Computed values

Q: What does HSE06 hybrid DFT give for TlPbBr3 in Cmcm?
A: The a is 4.436 angstrom, the lattice parameter b is 14.58 angstrom, the length of lattice vector c is 11.20 angstrom, the crystal density is 5.970 g cm⁻³, the average distance from each atom to its closest neighbor is 3.093 angstrom and the min. internuclear distance is 3.029 angstrom.

Q: What does GGA-PBEsol give for an In-for-Ga substitution in L21 GaCo$_2$Nb (1 in 8)?
A: The density of states N(E) averaged over approximately E$_F$ ± 0.4 eV is 0.513 states/eV per atom, the spin polarisation in the vicinity of the Fermi level is 9.24 %, the net magnetic moment of the simulation cell (spin only) is 15.96 Bohr magnetons and the largest local spin magnetic moment μ$_{spin}$ is 1.013 Bohr magnetons.